Within PET-OMat-S (machine-learned potential), rhombohedral Na2ScInCl6 (R3) is found to have an elastic stiffness c44 of 7.36 GPa, a polycrystalline Poisson's ratio ν (Hill average) of 0.331, a polycrystalline longitudinal sound velocity of 3.339 km s⁻¹, an aggregate shear-wave velocity VS of 1.678 km s⁻¹ and a Debye temperature (elastic) of 183.9 K. rhombohedral K2AuF (R-3m) was studied in SevenNet-l3i5 (machine-learned potential), where its elastic stiffness c44 equals 9.78 GPa, its polycrystalline Poisson's ratio ν (Hill average) equals 0.224, its polycrystalline longitudinal sound velocity equals 2.156 km s⁻¹, its aggregate shear-wave velocity VS equals 1.286 km s⁻¹ and its Debye temperature (elastic) equals 138.9 K. Within PET-OMat-S (machine-learned potential), Cd4Cu (I4/mmm) is found to have an elastic stiffness c44 of 2.23 GPa and a polycrystalline Poisson's ratio ν (Hill average) of 0.439. Within PET-OMat-S (machine-learned potential), hexagonal Ni2CuSn (P6_3/mmc) is found to have an elastic stiffness c44 of 10.61 GPa, a polycrystalline Poisson's ratio ν (Hill average) of 0.407, a polycrystalline longitudinal sound velocity of 4.372 km s⁻¹, an aggregate shear-wave velocity VS of 1.729 km s⁻¹ and a Debye temperature (elastic) of 240.7 K. Within SevenNet-0 (machine-learned potential), hexagonal ScNiGe (P-62m) is found to have an elastic stiffness c44 of 46.47 GPa, a polycrystalline Poisson's ratio ν (Hill average) of 0.369, a polycrystalline longitudinal sound velocity of 5.390 km s⁻¹, an aggregate shear-wave velocity VS of 2.458 km s⁻¹ and a Debye temperature (elastic) of 330.0 K. Within Stillinger-Weber (force field), trigonal Cd3HgSe2Te2 (P3m1) is found to have an elastic stiffness c44 of 20.21 GPa, a polycrystalline Poisson's ratio ν (Hill average) of 0.296, a polycrystalline longitudinal sound velocity of 3.455 km s⁻¹, an aggregate shear-wave velocity VS of 1.858 km s⁻¹ and a Debye temperature (elastic) of 197.3 K. Fe4Cu5 (I4/mmm) was studied in MACE-MPA-0 (machine-learned potential), where its elastic stiffness c44 equals 96.16 GPa, its polycrystalline Poisson's ratio ν (Hill average) equals 0.358, its polycrystalline longitudinal sound velocity equals 4.885 km s⁻¹, its aggregate shear-wave velocity VS equals 2.296 km s⁻¹ and its Debye temperature (elastic) equals 335.4 K. trigonal SrSnWO6 (P312) was studied in PET-OMat-S (machine-learned potential), where its elastic stiffness c44 equals 31.05 GPa, its polycrystalline Poisson's ratio ν (Hill average) equals 0.306, its polycrystalline longitudinal sound velocity equals 4.843 km s⁻¹, its aggregate shear-wave velocity VS equals 2.562 km s⁻¹ and its Debye temperature (elastic) equals 344.6 K.